LaNiSb (F-43m)
functional: mBJ
directional harmonic mean hole mass ⟨1/mh*⟩⁻¹: 0.273 m_e

AgCaF6Sc (P3)
functional: PBEsol
remark: doubtful
directional harmonic mean hole mass ⟨1/mh*⟩⁻¹: 7.188 m_e

CaNbSbO6 (Cm)
functional: r²SCAN
remark: doubtful
directional harmonic mean hole mass ⟨1/mh*⟩⁻¹: 3.320 m_e

NbO12Rb4Ta3 (Im-3m)
functional: vdW-DF2
remark: doubtful
directional harmonic mean hole mass ⟨1/mh*⟩⁻¹: 1.597 m_e

PbZn4Se2Te3 (R3m)
functional: r2SCAN+SOC
directional harmonic mean hole mass ⟨1/mh*⟩⁻¹: 0.273 m_e

Ba3STe2 (P-3m1)
functional: PBEsol
directional harmonic mean hole mass ⟨1/mh*⟩⁻¹: 0.416 m_e
G_VRH: 20.14 GPa
Young's modulus E in the Hill approximation: 50.90 GPa
elastic stiffness constant C11: 60.50 GPa
elastic stiffness constant C12: 20.02 GPa

CsPS2 (R-3m)
functional: vdW-DF-C09
directional harmonic mean hole mass ⟨1/mh*⟩⁻¹: 0.432 m_e

S6SeSn4Te (P1)
functional: HSE06+D3(BJ)
remark: doubtful
directional harmonic mean hole mass ⟨1/mh*⟩⁻¹: 0.690 m_e

NaRbS4Ta2 (P-3m1)
functional: TASK
directional harmonic mean hole mass ⟨1/mh*⟩⁻¹: 0.566 m_e

S4SeZn5 (R3m)
functional: PBEsol+D3
directional harmonic mean hole mass ⟨1/mh*⟩⁻¹: 0.399 m_e

SnPtS3Se (Cm)
functional: r2SCAN+rVV10
directional harmonic mean hole mass ⟨1/mh*⟩⁻¹: 0.452 m_e

Cd2HgTe4Zn (Amm2)
functional: PBEsol
remark: doubtful: the gap is so narrow that the bands may be inverted
directional harmonic mean hole mass ⟨1/mh*⟩⁻¹: 0.074 m_e

NaYLuF7 (Amm2)
functional: r²SCAN
remark: doubtful
directional harmonic mean hole mass ⟨1/mh*⟩⁻¹: 3.662 m_e

AgGa2IS3 (Cm)
functional: TASK
remark: doubtful
directional harmonic mean hole mass ⟨1/mh*⟩⁻¹: 1.193 m_e

CdPb4Se5 (R-3m)
functional: r²SCAN
directional harmonic mean hole mass ⟨1/mh*⟩⁻¹: 0.221 m_e

AlAsPY (R3m)
functional: r2SCAN+D3(BJ)-ATM
directional harmonic mean hole mass ⟨1/mh*⟩⁻¹: 0.383 m_e